crystal & space group & case & theory & remark & highest optical phonon frequency at Γ [cm^-1] \\
\hline
antimony trifluoride & Ama2, orthorhombic & - & HSE06+D3 & without LO-TO splitting & 588 \\
Al3InPAsSb2 & Amm2 & - & r2SCAN+D3(BJ) & without LO-TO splitting & 389 \\
ZrTi2AgN & P4/mmm, tetragonal & -1% uniaxial strain along [110] & HSE06 & without LO-TO splitting & 635 \\
LaIrAs & I4_1md, tetragonal & +1% biaxial strain in the (100) plane & GGA-PBEsol & without LO-TO splitting & 246 \\